| Compound | System | Functional | Remark | Result |
|---|---|---|---|---|
| an O vacancy with added 2 F near the interface of amorphous Al2O3 on amorphous InGaZn4O7 | 2.2 Å into the amorphous InGaZn4O7 from interface 1 | HISS | one site in one model; a lower structure may be missing; not checked against measurements | binding energy (positive if bound) relative to 2 free F atoms (Fermi level at the VBM of amorphous InGaZn4O7) 4.54 eV; binding energy (positive if bound) relative to 2 free F atoms (Fermi level at mid-gap of amorphous InGaZn4O7) 7.94 eV |
| complex of one oxygen vacancy and 2 fluorine atoms near the a-SiO2/a-InGaZnO4 interface | 2.2 Å into the amorphous InGaZnO4 from interface 1 | HISS | one site in one model; not checked against measurements | binding energy (positive if bound) relative to 2 free F atoms (charge 0 before and after) 9.43 eV; binding energy (positive if bound) relative to 2 free F atoms (Fermi level at the CBM of amorphous InGaZnO4) 9.43 eV |
| complex of one oxygen vacancy and 2 fluorine atoms near the a-Al2O3/a-InGaZnO4 interface | 0.2 Å into the amorphous InGaZnO4 from interface 1 | DFT-r2SCAN | one site in one model; a lower structure may be missing; not checked against measurements | binding energy (positive if bound) relative to 2 free F atoms (Fermi level at the VBM of amorphous InGaZnO4) 5.93 eV; binding energy (positive if bound) relative to 2 free F atoms (Fermi level at mid-gap of amorphous InGaZnO4) 7.32 eV; binding energy (positive if bound) relative to 2 free F atoms (Fermi level at the CBM of amorphous InGaZnO4) 8.83 eV |
| complex of one oxygen vacancy and 2 fluorine atoms near the a-HfO2/a-InGaZn4O7 interface | 0.6 Å into the amorphous InGaZn4O7 from interface 1 | HISS | one site in one model; a nearby site is lower; a lower state of another sort isn't counted; includes a wider rearrangement of the stack; a lower structure may be missing; not checked against measurements | binding energy (positive if bound) relative to 2 free F atoms (Fermi level at the VBM of amorphous InGaZn4O7) 3.28 eV; binding energy (positive if bound) relative to 2 free F atoms (Fermi level at mid-gap of amorphous InGaZn4O7) 6.68 eV; binding energy (positive if bound) relative to 2 free F atoms (Fermi level at the CBM of amorphous InGaZn4O7) 10.07 eV |